First-principles data

r²SCAN+SOC predicts that bismuth substituting for antimony in Sc4CSb2 (#139) (1 in 10) (remark: doubtful: it includes the strain energy of another functional's geometry) has a substitutional energy of 0.67 eV. HSE06 hybrid DFT predicts that ordered KLiS0.5Se0.5 (#99) has a calculated largest energy gap near the Fermi level of 3.802 eV and a calculated highest occupied to lowest unoccupied eigenvalue gap of 3.802 eV. optB88-vdW gives bismuth substituting for silicon in Y5Si3 (#193) (1 in 12) a density of electronic states g(E) within roughly 0.4 eV on either side of the Fermi level of 0.678 states/eV per atom. AM05 predicts that La6ZnIn5 (#65) (remark: doubtful: it includes the strain energy of another functional's geometry) has a formation energy per atom of -0.44 eV atom⁻¹. optB88-vdW predicts that Ti2Pt3S5Se5 (#156) has a density of electronic states g(E) within roughly 0.4 eV on either side of the Fermi level of 0.272 states/eV per atom. r2SCAN meta-GGA predicts that neutral antisite palladium on the bismuth sublattice in Bi2Pd (#205) (24-atom cell) has a mean radial shift ⟨Δr⟩ of the defect's first neighbours (negative if inward) of -0.215 Å and a largest displacement of a host atom of 0.931 Å. r2SCAN meta-GGA predicts that a neutral gallium vacancy (site 3 of 6) in InGa6Sb7 (#1) (28-atom cell) has a mean radial shift ⟨Δr⟩ of the defect's first neighbours (negative if inward) of -0.262 Å and a largest displacement of a host atom of 0.287 Å. BEEF-vdW gives ScZnIn(11-20) surface (#186) (8.9 Å film) a calculated E_g of 0.00 eV.